Calculations on pyrochlore lutetium stannate with r2SCAN yield a rate of change of the band gap with pressure of 33.8 meV/GPa, a calculated ∂Eg/∂(ln V) of -6.51 eV, a calculated logarithmic volume derivative of the minimum direct bandgap of -6.51 eV and a K of 193 GPa.
Calculations on cerium zirconate pyrochlore with HSE06 yield a size of the largest magnetic moment inside any cerium atomic sphere of 0.94 μ_B.
With r2SCAN, we obtain for MoTa₃Ti (Cm) a magnitude of the Mo quadrupole coupling constant of 0.979 MHz and a highest nuclear quadrupole resonance frequency of molybdenum of 0.260 MHz.
Calculations on CaMg4Ga2 (Cmmm) with r2SCAN yield a calculated energy gap of 0.0 eV.
With r2SCAN, we obtain for Fe₂TaTi₃ (P4/mmm) a bulk modulus K of 118 GPa.
Calculations on AgY₃Na₂Se₆ (C2/m) with r2SCAN+rVV10 yield an energy above the convex hull of 17 meV per atom, an atomisation energy per atom of 4.68 eV/atom and a density of 5.03 g/cm^3.
With r2SCAN, we obtain for strontium yttrium tantalate (I4/m) an electron mass m* in the basal (ab) plane of 1.2 m0 and an electron effective mass along c of 0.56 m0.
With r2SCAN, we obtain for LaMg2Pd9 (P4/mmm) a formation energy of -0.6 eV/atom.